First-principles data

Crystal; Case; Functional; Remark; Si 2p3/2 core-level binding energy (CLBE, from the surface's pre-adsorption vacuum level, aligned to one measured peak) [eV]; ΔBE(Si 2p3/2) vs. the substrate peak [eV]; Initial-state term of ΔEB(Si 2p3/2) relative to the substrate line [eV]; Final-state component of the Si 2p3/2 CLS (referenced to the substrate line) [eV]
silicon (100) surface (2×1) whose dimers each carry one hydrogen atom and one OH group, with all the groups on the same side of the row; "surface Si atom (bonded to O and 2 Si, and to O of the adsorbate; 1.4 Å below the adsorbate-free surface's top heavy atom) beside reacted HCOOH (inserted into a surface Si-Si bond), adsorbed at an areal density of 0.85/nm²"; r²SCAN ΔSCF on r²SCAN+rVV10 geometries; other products may be lower; 105.25; 1.68; 0.91; 0.77